With HISS, we obtain for indium on the aluminum site in VMoMnFeAl in R3m (1 in 7) a DOS within ~0.4 eV of EF of 0.374 states/eV per atom.